Simulation summary

a-InGaZnO (In:Ga:Zn = 3:2:1), O atom (bonded to 1 In, 1 Ga and 1 Zn at 1.95 to 2.15 Å), defect-free, quenched sample 4; r²SCAN with semicore states (remark: such values missed their lab check; a learned potential made the glass); ¹⁷O quadrupole coupling constant (C_Q) 3.45 MHz
amorphous InGaZnO4 with a low mass density of 5.24 g cm⁻³, O atom (bonded to 3 Ga; 3.04 Å from the defect) at an O vacancy with one H 3.9 Å away (charge -1; as H on metal; the missing O was bonded to 2 In and 1 Ga; the metals nearest to the vacant site are In at 1.6 Å, In at 2.0 Å, In at 2.9 Å, In at 3.5 Å and Ga at 3.5 Å); LAK on r²SCAN geometries (remark: such values missed their lab check; a learned potential made the glass; metals trap two of the electrons, and in HSE06 such forms are almost never as stable as charge +1); ¹⁷O quadrupole coupling constant (C_Q) 5.31 MHz
amorphous Ga-Zn oxide (Ga:Zn = 5:1), O atom (bonded to 2 Ga and 1 Zn; 3.67 Å from the defect) at interstitial H (charge +1; as a hydroxyl; nearest metals Ga at 2.4 Å, Ga at 2.4 Å, Ga at 2.5 Å, Ga at 2.9 Å and Zn at 3.1 Å); HSE06 on r²SCAN geometries (remark: such values missed their lab check; a learned potential made the glass); ¹⁷O quadrupole coupling constant (C_Q) 6.38 MHz
a-InGaZnO (In:Ga:Zn = 1:2:1), O atom (bonded to 3 In and 1 Zn; 3.99 Å from the defect) at interstitial H (charge +1; as a hydroxyl; nearest metals Ga at 2.3 Å, Ga at 2.6 Å, In at 2.7 Å, Ga at 2.8 Å and In at 3.0 Å); HSE06 on r²SCAN geometries (remark: such values missed their lab check; a learned potential made the glass); ¹⁷O quadrupole coupling constant (C_Q) 2.99 MHz